DFT results

| Compound | Functional | Remark | Result |
|---|---|---|---|
| isolated Mo adatom on Cu(111) under 1.5% biaxial tensile strain | transition-state theory on PBEsol with r2SCAN+rVV10's prefactor | not checked against measurements; only a scale, as the barrier is under 3 kT | rate per path of hopping in the easiest direction (25 °C) 5.5e+11 s⁻¹; rate per path of hopping in the easiest direction (100 °C) 6.4e+11 s⁻¹; rate per path of hopping in the easiest direction (250 °C) 7.8e+11 s⁻¹; rate per path of hopping in the easiest direction (400 °C) 8.6e+11 s⁻¹ |
| Cu on Mo(110)-supported pseudomorphic bilayer Pd (one adatom) | transition-state theory on RPBE with r2SCAN+rVV10's prefactor | not checked against measurements; the adatom is partly embedded, or the surface buckles under it; probably depends on the cell's size; the added element's arrangement is assumed | rate per path of hopping in the easiest direction (25 °C) 330000 s⁻¹; rate per path of hopping in the easiest direction (100 °C) 8.6e+06 s⁻¹; rate per path of hopping in the easiest direction (250 °C) 3.5e+08 s⁻¹; rate per path of hopping in the easiest direction (400 °C) 2.8e+09 s⁻¹ |
| individual H atom on the (111) surface of Al | transition-state theory on RPBE with r2SCAN+rVV10's prefactor | the same calculation in r2SCAN+rVV10 missed its lab check on barriers; only a scale, as the barrier is under 3 kT | rate per path of hopping in the easiest direction (400 °C) 1.7e+12 s⁻¹ |
| individual molybdenum atom adsorbed on the (110) surface of tantalum under an equibiaxial compressive strain of 3% | transition-state theory on RPBE with r2SCAN+rVV10's prefactor | not checked against measurements | rate per path of hopping in the easiest direction (25 °C) 1000 s⁻¹; rate per path of hopping in the easiest direction (100 °C) 82000 s⁻¹; rate per path of hopping in the easiest direction (250 °C) 1.2e+07 s⁻¹; rate per path of hopping in the easiest direction (400 °C) 1.9e+08 s⁻¹ |
| single rhodium adatom on Rh(111) under a 1.5% biaxial tensile strain | transition-state theory on RPBE with PBEsol's prefactor | not checked against measurements; functionals disagree on its spin | rate per path of hopping in the easiest direction (25 °C) 5.5e+09 s⁻¹; rate per path of hopping in the easiest direction (100 °C) 1.9e+10 s⁻¹; rate per path of hopping in the easiest direction (250 °C) 7.9e+10 s⁻¹ |
| isolated Mo adatom on a pseudomorphic Re monolayer on Ru(0001) | transition-state theory on RPBE with r2SCAN+rVV10's prefactor | not checked against measurements; the added element's arrangement is assumed | rate per path of hopping in the easiest direction (25 °C) 40000 s⁻¹; rate per path of hopping in the easiest direction (100 °C) 1.5e+06 s⁻¹; rate per path of hopping in the easiest direction (250 °C) 9.7e+07 s⁻¹; rate per path of hopping in the easiest direction (400 °C) 9.7e+08 s⁻¹ |
| a single Mo adatom on fcc Co(111) | transition-state theory on r2SCAN+rVV10 with RPBE's prefactor | this method missed its lab check on barriers | rate per path of hopping in the easiest direction (25 °C) 1.2e+08 s⁻¹; rate per path of hopping in the easiest direction (100 °C) 9.5e+08 s⁻¹; rate per path of hopping in the easiest direction (250 °C) 9.8e+09 s⁻¹; rate per path of hopping in the easiest direction (400 °C) 3.6e+10 s⁻¹ |
| a single Ni adatom on bare NiSi(010), in the setting Pnma, whose b is the shortest axis | transition-state theory on RPBE with r2SCAN+rVV10's prefactor | the same calculation in r2SCAN+rVV10 missed its lab check on barriers; the thin slab distorts; the surface is metastable, as it has a lower form | rate per path of hopping in the easiest direction (25 °C) 0.00020 s⁻¹; rate per path of hopping in the easiest direction (100 °C) 0.41 s⁻¹; rate per path of hopping in the easiest direction (250 °C) 2500 s⁻¹; rate per path of hopping in the easiest direction (400 °C) 300000 s⁻¹ |
| a single Mo adatom on one layer of pseudomorphic Mo on W(110) | transition-state theory on r2SCAN+rVV10 | not checked against measurements; the added element's arrangement is assumed | rate per path of hopping in the easiest direction (25 °C) 50 s⁻¹; rate per path of hopping in the easiest direction (100 °C) 6700 s⁻¹; rate per path of hopping in the easiest direction (250 °C) 1.8e+06 s⁻¹; rate per path of hopping in the easiest direction (400 °C) 4e+07 s⁻¹ |
| a single Mo adatom on Re(0001) | transition-state theory on r2SCAN+rVV10 | this method missed its lab check on barriers | rate per path of hopping in the easiest direction (25 °C) 1.6e+07 s⁻¹; rate per path of hopping in the easiest direction (100 °C) 1.7e+08 s⁻¹; rate per path of hopping in the easiest direction (250 °C) 2.7e+09 s⁻¹; rate per path of hopping in the easiest direction (400 °C) 1.2e+10 s⁻¹ |
| a single Cu adatom on Ir(111) under 3% of biaxial tension | transition-state theory on PBEsol with r2SCAN+rVV10's prefactor | not checked against measurements | rate per path of hopping in the easiest direction (25 °C) 3.5e+09 s⁻¹; rate per path of hopping in the easiest direction (100 °C) 1.3e+10 s⁻¹; rate per path of hopping in the easiest direction (250 °C) 5.8e+10 s⁻¹ |
| Cl monomer on the bare TiN(111) surface with Ti termination | transition-state theory on r2SCAN+rVV10 with rev-vdW-DF2's prefactor | this method missed its lab check on barriers; the program warned about an electronic state; the slab's magnetism may be an artefact | rate per path of hopping in the easiest direction (25 °C) 6.2e+06 s⁻¹; rate per path of hopping in the easiest direction (100 °C) 8.9e+07 s⁻¹; rate per path of hopping in the easiest direction (250 °C) 1.8e+09 s⁻¹; rate per path of hopping in the easiest direction (400 °C) 9.8e+09 s⁻¹ |
| a single Al adatom on monolayer MoS2 | transition-state theory on r2SCAN+rVV10 | this method missed its lab check on barriers; may depend on the cell and k-mesh | rate per path of hopping in the easiest direction (25 °C) 2.2e+09 s⁻¹; rate per path of hopping in the easiest direction (100 °C) 1.1e+10 s⁻¹; rate per path of hopping in the easiest direction (250 °C) 6.4e+10 s⁻¹; rate per path of hopping in the easiest direction (400 °C) 1.7e+11 s⁻¹ |
| isolated Cr atom adsorbed on the bare Ta termination of θ-TaN(0001) | transition-state theory on rev-vdW-DF2 | the same calculation in r2SCAN+rVV10 missed its lab check on barriers; only a scale, as the barrier is under 3 kT | rate per path of hopping in the easiest direction (250 °C) 1.4e+11 s⁻¹; rate per path of hopping in the easiest direction (400 °C) 2.6e+11 s⁻¹ |
| W/Si(100)-p(2×2) (single adatom, clean surface with buckled dimers) | transition-state theory on rev-vdW-DF2 with r2SCAN+rVV10's prefactor | the same calculation in r2SCAN+rVV10 missed its lab check on barriers; it lies within the top layers, so is no ordinary adatom; assumes that the spin changes freely along the path | rate per path of hopping in the easiest direction (25 °C) 3.2e-29 s⁻¹; rate per path of hopping in the easiest direction (100 °C) 7.2e-21 s⁻¹; rate per path of hopping in the easiest direction (250 °C) 2.4e-11 s⁻¹; rate per path of hopping in the easiest direction (400 °C) 4.6e-06 s⁻¹ |
| isolated Ga adatom on the bare GaN(10-10) surface | transition-state theory on PBEsol with r2SCAN+rVV10's prefactor | the same calculation in r2SCAN+rVV10 missed its lab check on barriers; the prefactor is assumed, and may be tenfold off | rate per path of hopping in the easiest direction (25 °C) 3.1e+07 s⁻¹; rate per path of hopping in the easiest direction (100 °C) 3.3e+08 s⁻¹; rate per path of hopping in the easiest direction (250 °C) 4.8e+09 s⁻¹; rate per path of hopping in the easiest direction (400 °C) 2.1e+10 s⁻¹ |
| a single F adatom on monolayer WSe2 | transition-state theory on r2SCAN+rVV10 | this method missed its lab check on barriers; may depend on the cell and k-mesh | rate per path of hopping in the easiest direction (25 °C) 5.7e+08 s⁻¹; rate per path of hopping in the easiest direction (100 °C) 3.5e+09 s⁻¹; rate per path of hopping in the easiest direction (250 °C) 2.7e+10 s⁻¹; rate per path of hopping in the easiest direction (400 °C) 8.6e+10 s⁻¹ |
| isolated Cu atom adsorbed on the basal plane of single-layer 1T-PtSe2 | transition-state theory on PBEsol with r2SCAN+rVV10's prefactor | the same calculation in r2SCAN+rVV10 missed its lab check on barriers | rate per path of hopping in the easiest direction (25 °C) 3.8e+09 s⁻¹; rate per path of hopping in the easiest direction (100 °C) 1.3e+10 s⁻¹; rate per path of hopping in the easiest direction (250 °C) 5.4e+10 s⁻¹ |
| single Si adatom on bare C54-TiSi2(001) | transition-state theory on rev-vdW-DF2 with r2SCAN+rVV10's prefactor | the same calculation in r2SCAN+rVV10 missed its lab check on barriers; the thin slab distorts; the surface is metastable, as it has a lower form | rate per path of hopping in the easiest direction (25 °C) 0.0027 s⁻¹; rate per path of hopping in the easiest direction (100 °C) 3.2 s⁻¹; rate per path of hopping in the easiest direction (250 °C) 10000 s⁻¹; rate per path of hopping in the easiest direction (400 °C) 910000 s⁻¹ |
| individual Mo atom on the (111) surface of Ag | transition-state theory on PBEsol with r2SCAN+rVV10's prefactor | the same calculation in r2SCAN+rVV10 missed its lab check on barriers; only a scale, as the barrier is under 3 kT | rate per path of hopping in the easiest direction (25 °C) 2.7e+11 s⁻¹; rate per path of hopping in the easiest direction (100 °C) 3.7e+11 s⁻¹; rate per path of hopping in the easiest direction (250 °C) 5.1e+11 s⁻¹; rate per path of hopping in the easiest direction (400 °C) 6.1e+11 s⁻¹ |
| individual Au atom on the (111) surface of Pt | transition-state theory on r2SCAN+rVV10 | this method missed its lab check on barriers; the program warned about an electronic state | rate per path of hopping in the easiest direction (25 °C) 3.5e+08 s⁻¹; rate per path of hopping in the easiest direction (100 °C) 1.9e+09 s⁻¹; rate per path of hopping in the easiest direction (250 °C) 1.3e+10 s⁻¹; rate per path of hopping in the easiest direction (400 °C) 3.7e+10 s⁻¹ |
| one Cu adatom on H/Ge(100)-(2×1) with H–Ge–Ge–H dimers | transition-state theory on PBEsol with r2SCAN+rVV10's prefactor | the same calculation in r2SCAN+rVV10 missed its lab check on barriers; a lower route may have been missed; a lower site may have been missed; the adatom is metastable, as it's lower once it enters or rearranges the surface; the prefactor is assumed, and may be tenfold off | rate per path of hopping in the easiest direction (25 °C) 1600 s⁻¹; rate per path of hopping in the easiest direction (100 °C) 110000 s⁻¹; rate per path of hopping in the easiest direction (250 °C) 1.3e+07 s⁻¹; rate per path of hopping in the easiest direction (400 °C) 1.8e+08 s⁻¹ |